| compound | space group | system | method | surface energy of the lowest termination of (111) [J/m²] |
|---|---|---|---|---|
| CsAu | Pm-3m | face: (1 1 1) | r²SCAN+rVV10 | 0.24 |